## AlHI(ads) → AlI(ads) + H(ads) on the Cu(111) surface
RPBE//rev-vdW-DF2 results
remark: this method puts whole depositions too far uphill; an adsorbate has partly split
reaction energy at infinite separation of the adsorbed species: -0.34 eV

## gaseous ZrMe, name: methylzirconium
binary-encounter-Bethe (BEB) theory on Hartree-Fock orbitals with an ωB97M-V threshold results
remark: not checked against measurements; Hartree-Fock's electronic state may differ from DFT's; a ground state's spin is unsure
maximum total ionisation cross section by electron impact: 9.66 Å²
peak position of the electron-impact ionization cross section: 54 eV

## hydroxylated m-HfO<sub>2</sub>(001), OH_br density = 7.6 nm⁻² (br = bridging), reaction O-H* + O-Hf(NMe2)3* → (O)2Hf(NMe2)2* + HNMe2 (later ligand exchange; following O-H* + Hf(NMe2)4 → O-Hf(NMe2)3* + HNMe2; the grafted Hf is bonded to two O and one OH of the surface), 1.06 nm² slab cell
r2SCAN+rVV10 results
Bader charge on the reacting O atom in the transition state: -1.35 e
Bader charge on the reacting H atom in the transition state: 0.59 e
Bader charge on the reacting N atom in the transition state: -1.25 e

## Cl-passivated Si(001)-2×1, reaction GeCl2(g) + Cl* → GeCl3* (insertion in a surface bond) at a surface Si atom, periodic cell with a 2.36 nm² cross section
r2SCAN+rVV10 results
remark: not checked against measurements
barrier height ΔE‡ referenced to the adsorbed reactant state: 0.84 eV
transition state energy E<sub>TS</sub> referenced to the non-interacting reactants: 0.50 eV
energy barrier in the reverse direction: 0.87 eV
overall activation energy (maximum energy increase from any state to any later state): 0.84 eV

## amorphous SiO<sub>2</sub> with a methylated surface, used as a model of SiOCH, having 2.8 Si-CH<sub>3</sub> and 1.4 OH per square nanometer, reaction Ru(C6H6)(chd) → Ru(C6H6)* + chd (with further changes of bonds; Ru(C6H6)(chd) = (benzene)(1,3-cyclohexadiene)ruthenium), lateral cell area: 1.45 nm²
r2SCAN+rVV10 results
remark: one patch of a glass that a learned potential made; other bonds change too; the slab may have a lower form
newly formed Ru-O bond length in the product: 1.96 Å

## gaseous Co(NH2)2⁻, anion of: diamidocobalt
ωB97M-V//ωB97X-D3(BJ) results
spin multiplicity of the lowest electronic state: 3

## β-silicon nitride, boron substituting for silicon (BSi), q = -1, defect density 1×10²⁰ cm⁻³, without phonon-carrier scattering, orientational average
PBEsol (partly with r2SCAN force constants) + T-matrix and Boltzmann transport results
remark: the same calculation in r2SCAN missed its lab check on dopants that give free carriers; the defect's scattering is probably a little low; this method makes the pure crystal's conductivity far too high
κ<sub>lat</sub> at room temperature with boundary scattering (L = 20 nm): 20.7 W/mK
κ<sub>lat</sub> at room temperature with boundary scattering (L = 100 nm): 48.9 W/mK
κ<sub>lat</sub> at room temperature with boundary scattering (L = 1000 nm): 97.5 W/mK

## atomic H adsorbed on Ru(0001) precovered with 1.3 dmbd per nm², 1.59 nm² cell, dmbd: 2,3-dimethylbutadiene
optB88-vdW//rev-vdW-DF2 results
remark: the same calculation in rev-vdW-DF2 missed its lab check on clean surfaces
ΔE<sub>form</sub>, H<sub>2</sub>(g) reference: -0.46 eV

## reaction Mo(CH2CHCH2)Cp(CO)2* → Mo(CH2CHCH)Cp(CO)2* + H* on Mo(110) precovered with 4.6 H per nm², simulation cell of 1.75 nm² in the surface plane
harmonic transition-state theory on rev-vdW-DF2 results
remark: this method missed its lab check on clean surfaces' barriers; may be too fast, as any rise to the separated fragments isn't counted
log₁₀ of the reaction probability per gas-surface collision at 300 °C, without blocking by the layer: 0.0

## single B-for-Ti substitution 4.2 Å deep in the Si-terminated C49-TiSi<sub>2</sub>(021) slab, axes a < c < b, B relaxes off the site
RPBE on rescaled rev-vdW-DF2 geometries results
remark: the same calculation in rev-vdW-DF2 missed its lab check on pure metals; the real surface would probably be partly covered by its own adatoms; metastable, as a structure with a displaced host atom lies lower; reference state: a host atom moved far off its site
seg. energy (ref. like site at depth 4.5 Å, negative favors this site): 0.29 eV

## AlN(0001) with a full mixed monolayer on the first-layer Al atoms (75% NH<sub>2</sub>, 25% NH<sub>3</sub>), band of the Al-N stretch of NH2 bonded to Al (mixed with the motion of the slab's own bonds; wag of NH2 bonded to Al; the lower in wavenumber of 2 such; 11 modes per cell), lateral cell size 1.0 nm²
r2SCAN+rVV10 results
remark: not checked against measurements; the slab has an unscreened polarization field
infrared intensity per cell for polarization perpendicular to the surface: 29 km/mol

## silicon monovacancy near the interface of SiO<sub>2</sub> with the (110) face of silicon, 6.7 Å into the Si from interface 1, Si coordination 4
HSE results
remark: one site in one model; this method missed its lab check
isotropic Si-29 hyperfine coupling constant of the atom with the largest spin density, charge state -1: -350.5 MHz

## isolated Be⁰–Ta⁰ atom pair, lowest state identified, spin-unrestricted SCF
scalar-relativistic r2SCAN results
spin-squared expectation value ⟨S²⟩ at 1.6 Å: 0.78
spin-squared expectation value ⟨S²⟩ at 1.8 Å: 8.76
spin-squared expectation value ⟨S²⟩ at 2 Å: 8.76
spin-squared expectation value ⟨S²⟩ at 2.2 Å: 8.76

## gaseous MgF(NH2), name: amidofluoromagnesium
CCSD(T)//ωB97X-D3(BJ) results
remark: not checked against measurements
VIE: 9.28 eV
adiabatic ionization energy (AIE): 8.99 eV
EA_vert: 0.12 eV
adiabatic electron affinity E<sub>ea</sub>: 0.43 eV
VDE of the anion: 1.02 eV

## BN [F-43m], interstitial H
r2SCAN with HSE06 band edges results
remark: a charge may not be stable; the host's gap may be too narrow; not checked against measurements
E(+1/0) - E<sub>VBM</sub>: 3.92 eV
donor ionization energy (+1/0): 1.87 eV
acceptor ionization energy (0/−1): 4.14 eV
E<sub>CBM</sub> - E(0/−1): 1.65 eV

## gas-phase reaction Al(C2H5)2I → Al(C2H5) + CH3CH2I
ωB97M-V//PBE0-D3(BJ) results
remark: not checked against measurements
enthalpy of reaction at 298 K: 297.3 kJ mol⁻¹

## amorphous InGaZnO4 (cooled at 3 K/ps), O atom (neighbours Ga at 1.81 Å (which has 4 O), Ga at 1.84 Å (4 O), Zn at 1.92 Å (4 O)), defect-free, quenched sample 4, 1 eV broadening, energy scale calibrated to ZnO's measured peak
r2SCAN with half a core hole results
remark: such values missed their lab check; a learned potential made the glass
O K-edge XANES onset energy at σ = 0.25 Mb: 533.01 eV
O K-edge XAS intensity-weighted average energy (IWAE, 528–548 eV): 539.40 eV
location of the 1st of 3 maxima in the O K-edge absorption cross-section: 536.6 eV
hν at the 2nd of 3 O K-edge absorption maxima: 539.5 eV
O K-edge absorption peak energy (3rd of 3 peaks): 542.7 eV

## amorphous Al<sub>2</sub>O<sub>3</sub> with 7.2 OH/nm², MoO2Cl2 adsorbed on a full inhibitor layer of CF3COOH (bound by CF3COOH + OH* → C2O2F3* + H2O; 3.6 per nm²), lateral cell area: 1.11 nm²
transition-state theory on ωB97M-V//r2SCAN+rVV10 results
remark: not checked against measurements; one patch of a glass that a learned potential made; the slab has a lower form; with estimated vibrations
activation energy for molecular desorption from the Arrhenius equation at 400 °C: 0.76 eV
decadic logarithm of the molecular desorption rate constant in s⁻¹ at 250 °C: 10.4
decadic logarithm of the molecular desorption rate constant in s⁻¹ at 400 °C: 12.1
decadic logarithm of the molecular desorption rate constant in s⁻¹ at 550 °C: 13.1

## cubic Y2O3 [Ia-3], Si on Y's site next to a vacancy of O, in its lowest form at each charge
r²SCAN results
remark: not checked against measurements
ΔV<sub>rel</sub> (q = +2, E<sub>F</sub> = E<sub>V</sub>): -12.8 Å³
relaxation volume (charge state +2, electron reservoir at the CBM): -4.1 Å³

## Al(N(CH₃)₂)2* + TiI₄* → Al(N(CH₃)₂)2I* + TiI₃* on the Al-terminated Al₃Ti(110) surface
harmonic transition-state theory on rev-vdW-DF2 results
remark: this method missed its lab check on barriers; the saddle is only one stage's, and another may be higher; DFT didn't follow the whole path
log10(k<sub>f</sub>/s⁻¹) at 200 °C, per site at unit coverages: 10.0
log10(k<sub>f</sub>/s⁻¹) at 300 °C, per site at unit coverages: 10.3
log10(k<sub>f</sub>/s⁻¹) at 400 °C, per site at unit coverages: 10.5
log10 of the reverse rate coefficient in s⁻¹ per surface site at 300 °C, for unit coverages of the reacting species: 8.6

## pristine TiN(100), (2,4-dimethylpentadienyl)(ethylcyclopentadienyl)ruthenium adsorbed on a full inhibitor layer of trimethoxy(propyl)silane (bound by Si(nPr)(OMe)3 → SiC5H13O2* + CH3O*; 1.7 per nm²), less one molecule per cell,, lateral cell area: 1.78 nm²
r2SCAN+rVV10 results
remark: not checked against measurements; its electronic state is in doubt
ΔE<sub>ads</sub> for the molecularly adsorbed state (negative = stable): -1.07 eV

## 4H-silicon carbide [P6<sub>3</sub>mc, No. 186], cobalt substituting for silicon (CoSi), 4H polytype, charge -2, spin 3/2, on the hexagonal site of Si, about C3v symmetry, nucleus: Co with 4 C at 2.02 to 2.03 Å, part of the defect and with the most spin
r2SCAN on HSE06 geometries results
remark: not checked against measurements
⁵⁹Co nuclear quadrupole coupling constant: -0.24 MHz

## beta-gallium oxide [C2/m, No. 12], boron interstitial (B<sub>i</sub>), most stable configuration on the diffusion path
HSE results
remark: a rival form or path lies close; not checked against measurements
ΔV<sub>rel</sub> (q = +3, E<sub>F</sub> = E<sub>V</sub>): 9.0 Å³
relaxation volume (charge state +3, electron reservoir at the CBM): 31.2 Å³

## amorphous SiO<sub>2</sub> with one OH group per six Si atoms (Si<sub>36</sub>O<sub>75</sub>H<sub>6</sub> model), reaction Si-O + NH3 → Si-NH2 + H-O of one molecule with one Si-O bond, site selected as typical, Si–O distance 1.62 Å, first shell of 4 O for the attacked Si and 2 Si for the leaving O, Si–O–Si = 137°
r2SCAN on r2SCAN+rVV10 geometries results
remark: barely checked against measurements; the glass is a bond-switching model; probably about 0.2 eV too low, to judge by coupled cluster on molecules
transition-state energy relative to the gas-phase molecule and pristine glass: 1.77 eV
activation energy relative to the molecule's lowest-energy state next to the bond: 1.73 eV